Calculated properties

We ran r2SCAN+rVV10 on polar Pca2₁ HfO2 containing Y on 12.5% of cation sites together with compensating O-site vacancies on 3.12% of O sites (Hf28Y4O62 SQS (one configuration), (001) film strained biaxially by -2%, collective polarization reversal, anions crossing the cation planes, Pbcm-mediated) (remark: this method missed its lab check; real films switch at far lower fields) and found that its forward intrinsic coercive field (maximum-slope estimate from the switching path) is 22.1 MV/cm and its E_c,int from the path's maximum slope, backward direction is 18.3 MV/cm.

When the 9 O atoms (those within 4 Å of the defect) at interstitial H (charge -1; as H on metal; nearest metals Zn at 1.6 Å, Ga at 1.7 Å, Ga at 3.5 Å, In at 3.5 Å and In at 3.6 Å) in amorphous In-Ga-Zn oxide (In:Ga:Zn = 1:1:2) is calculated with r²SCAN (remark: not checked against measurements; a learned potential made the glass; usually not the lowest form at this charge; without the cell's charged background, about 0.2 eV higher per unit of positive charge), the average defect-induced change in the initial-state O 1s binding energy of the same atoms is -0.36 eV.

When InAlP2 (P-4m2) with S on 1.56% of the P sites (3.4×10²⁰ cm⁻³) (ordered alloy, periodic array of neutral dopants, at the undoped r2SCAN lattice, no spin-orbit coupling) is calculated with LAK on r2SCAN geometries (remark: not checked against measurements), the number of delocalised electrons contributed per dopant is 1.

When Be diffusing by the vacancy mechanism in RuAl (space group Pm-3m, no. 221) (on the Al sublattice, in a pair with one Al vacancy) is calculated with optB86b-vdW on r2SCAN geometries (remark: not checked against measurements; the vacancy wasn't relaxed in its final electronic state; in the lowest pair an atom of Ru has filled the Al vacancy and left its own site empty), the solute–vacancy binding energy (positive = attractive) is 0.06 eV.

We ran HSE06 on Mg on Hf's site next to N on O's site in monoclinic HfO2 (space group P21/c) (charge 0, spin 1/2, on the O site with 3 Hf at a mean 2.08 Å, about C1 symmetry, nucleus: O with 1 N at 1.37 Å, 1 Mg at 2.16 Å and 1 Hf at 2.19 Å, 1.37 Å from the atom with the most spin) and found that its ¹⁷O principal hyperfine coupling constant (smallest in magnitude) is 12.2 MHz, its oxygen-17 hyperfine interaction tensor eigenvalue with the middle absolute value is 15.6 MHz, its ¹⁷O A-tensor eigenvalue of largest magnitude is -84.4 MHz and its A_iso^core(¹⁷O) is 25.4 MHz.

When the ligand transfer F* + SiHCl(CH3)2 → Cl* + SiHF(CH3)2, which hands Cl to a top In atom (originally bonded to 3 O and 3 F) on fluorinated bixbyite In2O3(111) with 3.4 F/nm² (1.78 nm^2 surface supercell) is calculated with r2SCAN+rVV10 (remark: this method missed its lab check on barriers; the reagent may bind far more strongly at the surface's O), the activation energy E_a, referenced to the adsorbed state is 0.81 eV and the effective activation energy E_a,eff (largest uphill climb from any state to a later one, desorption included) is 0.81 eV.

When α-Ga2O3:Sn (R-3c) with Sn_Ga on 6.25% of Ga sites, 2.6×10²¹ cm⁻³ (neutral dopants in a periodic supercell, undoped r2SCAN lattice parameters, without SOC) is calculated with r²SCAN (remark: the same calculation in HSE06 missed its lab check), the calculated bandgap shift of the undoped host with the same number of added electrons and a uniform compensating background is -0.038 eV, the m*_e,opt of the undoped host at matched carrier density with jellium compensation is 0.536 m_e and the Drude plasma frequency of the pristine host with the same electron concentration and a uniform compensating background is 2.58 eV.

When S on C's site next to vanadium (V, which isn't a vacancy) on Si's site in 4H-SiC (space group P63mc) (4H polytype, charge 0, spin 3/2, on the quasi-cubic site of C and the quasi-cubic site of Si, about Cs symmetry, nucleus: Si with 4 C at 1.83 to 1.93 Å, 2.71 Å from the atom with the most spin, mean of 2 alike) is calculated with PBEsol on HSE06 geometries, the net spin within the atom's Voronoi cell is 0.036 electrons.

When a Pt interstitial in WO3 (space group P21/c, no. 14) is calculated with DD-RSH-CAM (remark: a lower state may be missing; the carriers may be the host's own; a charge may not be stable; this method missed its lab check on levels), the ZPL (e⁻ capture at q = +5) is 2.64 eV, the lattice relaxation energy for electron capture by the +5 charge state is 1.18 eV, the average vibrational quantum for electron capture by a centre of charge +5 is 47 meV, the classical barrier for electron capture by multiphonon emission at a center of charge +5 is 0.45 eV, the emission peak energy for radiative electron capture in charge state +5 is 1.46 eV and the photoluminescence linewidth at 300 K for recombination of a conduction-band electron with the defect in charge state +5 is 0.65 eV.

When 2H-CdS (P6₃mc) with I substituting for 2.78% of the S, 5.5×10²⁰ cm⁻³ (non-SOC calculation, ordered array of charge-neutral dopants, undoped r2SCAN+rVV10 cell parameters) is calculated with TASK on r2SCAN geometries (remark: not checked against measurements), the number of delocalised electrons contributed per dopant is 1.

We ran HSE06-D3(BJ)//r2SCAN+rVV10 with a CCSD(T) cluster correction on the reaction (O)2SiHCl* + H2O → (O)2SiH(OH)* + HCl (co-reactant's ligand exchange; following O-H* + SiHCl3 → O-SiHCl2* + HCl and then O-H* + O-SiHCl2* → (O)2SiHCl* + HCl; the grafted Si is bonded to two O of the surface) on non-crystalline SiO2 bearing 4.1 surface OH groups per nm² (slab area 1.45 nm² per cell) (remark: r2SCAN+rVV10 missed its lab check on barriers; one patch of a glass that a learned potential made; the saddle may be that of another motion) and found that its forward barrier from the adsorbed state is 0.91 eV, its E(TS) − E(separated reactants) is 0.37 eV and its reverse activation barrier E_a,r with respect to the adsorbed products is 0.85 eV.

We ran RPBE on r2SCAN geometries on the recoil ejection of AlF2 from the surface of fluorinated alpha-Al2O3 (0001) bearing 5.1 on-top F/nm² and 5.1 bridge-bonded F/nm² (collective kick of the AlF2 unit (shared ligands in) along the surface normal, outward, 2 Al–O and 2 F–Al bonds to the surface, Al at −1.61 Å relative to the highest atom, 1.37 nm² cell, 0 K) (remark: not checked against measurements) and found that its E_removal (neutral AlF2 to infinite separation, unrelaxed) is 9.08 eV.

When the activated complex for fluorine diffusion into the (210) face of TiSi terminated by silicon and titanium (axes b < c < a, the most weakly bound atom of an adsorbed layer of 5.1 F atoms/nm² (5 per cell), with the others left on the surface, between its most stable site on the surface and that up to 2.15 Å deep) is calculated with rev-vdW-DF2, the height of F relative to the top atomic plane of the clean surface is -1.01 Å, the shortest F–Ti distance is 1.99 Å, the shortest F–Si distance is 2.42 Å, the distance d_F–F to the nearest neighbouring F of the overlayer is 3.39 Å and the Bader charge of the fluorine atom is -0.87 e.

We ran r2SCAN on HSE06 geometries on Pt on a lattice site neighboring Se on a lattice site in Si (charge 0, spin 1, about C3v symmetry, nucleus: Si with 1 Pt at 2.32 Å and 3 Si at 2.34 to 2.36 Å, 2.32 Å from the atom with the most spin, mean of 3 alike) (remark: the ground state is unsure; sensitive to the k-mesh; rough, as it's sensitive to the k-mesh; the isotropic part lacks core polarization) and found that its isotropic hyperfine interaction with the ²⁹Si nucleus is -53.8 MHz and its ²⁹Si dipolar hyperfine coupling T (A∥ = a_iso + 2T) is -9.62 MHz.

We ran HSE06 on r2SCAN geometries on an O atom (bonded to 2 Ga and 1 Zn; 3.18 Å from the defect) at an O vacancy (charge 0; the missing O was bonded to 1 Ga and 2 Zn; nearest metals Ga at 1.5 Å, Zn at 1.7 Å, Zn at 2.2 Å, Zn at 3.1 Å and Zn at 3.2 Å) in a-InGaZnO (In:Ga:Zn = 1:1:4) (remark: such values missed their lab check; a learned potential made the glass) and found that its ¹⁷O C_Q is 3.42 MHz.

We ran r²SCAN on an O vacancy with added H and OH near the interface of SiO2 on Si(001) (model 2) (0.8 Å into the Si from interface 1) (remark: one site in one model; one charge is only metastable; a lower structure may be missing; its rebonding leaves an atom further out short of a bond; the same calculation in HSE06 missed its lab check) and found that its defect level (0/-1) above E_V of silicon is 2.86 eV, its defect level (0/-2) above E_V of silicon is 1.96 eV and its defect level (-1/-2) above E_V of silicon is 1.06 eV.

When outward migration of hydrogen at Ru(10-11) (absorbed H (up to 2.15 Å deep) to adsorbed, each in its lowest-energy site, 1.5 atoms/nm²) is calculated with BEEF-vdW on rescaled rev-vdW-DF2 geometries (remark: the same calculation in rev-vdW-DF2 missed its lab check), the overall energy barrier without zero-point correction is 0.48 eV.

When tantalum at the coincidence-lattice interface between the (001) faces of Cu and TiN (solute replacing the most compressed Cu atom, one per 0.83 nm², 13:9 surface-cell coincidence, 33.7° rotation, strain on TiN 1.5% and 1.5%) is calculated with r²SCAN (remark: not checked against measurements; an idealized interface, with no sites tried inside the TiN), the E_seg vs. substitutional solute in bulk Cu (E_seg < 0: segregation favored) is -0.35 eV.

When interstitial Rh in amorphous Ta3N5 (mean over the most stable site of each cell) is calculated with HSE06 on r2SCAN geometries (remark: not checked against measurements; a learned potential made the glass; charge or spin leaves the guest in some cells; a charge between them is left out, as it didn't stay on the guest), the (+1/-1) charge transition level above the VBM is 1.83 eV.

When outward diffusion of N at the stepped Mo(321) surface (the most weakly bound atom of an adsorbed layer of 10.8 N atoms/nm² (6 per cell), with the others left on the surface, from its most stable site up to 2.15 Å deep to that on the surface) is calculated with r2SCAN+rVV10 on rescaled rev-vdW-DF2 geometries (remark: not checked against measurements; metastable, as a structure with another adatom moved lies lower; a whole plane shifted sideways, so it may depend on the slab's size), the overall energy barrier without zero-point correction is 1.47 eV.

When Ca/Ge co-substituted AlN in the layered hexagonal phase, kept flat, with cation-site fractions of 16.7% and 16.7%, respectively (zero external stress, random alloy modelled by one Al32Ca8Ge8N48 SQS) is calculated with GGA-PBEsol (remark: not checked against measurements), the total energy difference with respect to the wurtzite phase is 249.2 meV per formula unit.

We ran RPBE//rev-vdW-DF2 on AlH(CH3)2(ad) → Al(CH3)2(ad) + H(ad) on Al/Sc-terminated Al3Sc(111) precovered with 8.6 × 10¹⁴ Cl atoms/cm² (cell cross-section 1.16 nm^2) (remark: the saddle has no imaginary mode on a rigid slab; the layer rearranges into a higher form than its reference, and a lower one may exist; any barrier to entering the layer is left out; the top lies below the separated reactants or products) and found that its transition-state level on the energy profile, with the gas-phase reactant as zero is -0.23 eV.

We ran r2SCAN+rVV10 on the reaction S-S + NH3 → S-NH2 + H-S of one molecule with one S-S bond in amorphous GeS2 (at one 2.05 Å bond picked for a low transition state and for a low product, with the attacked S bonded to 1 S and 1 Ge, and the leaving S to 1 S and 1 Ge at an angle of 104° to the bond, in the product) (remark: a learned potential made the glass; other bonds change too) and found that its interatomic distance between the attacked and leaving sulfur atoms is 3.95 Å, its distance between the attacked S and the N of the molecule is 1.76 Å, its distance between the N of the molecule and the transferred H is 4.99 Å and its distance between the leaving S and the transferred H is 1.35 Å.

When a substitutional silicon defect (Si_C) near the SiO2-on-SiC interface (4H polytype, (1-100) plane) (5.6 Å inside the 4H-SiC as measured from interface 1, site with 4 bonds to Si) is calculated with HSE06 (remark: one site in one model; this method missed its lab check), the isotropic 29Si hyperfine parameter at the most spin-polarized atom in charge state +1 is -6.7 MHz.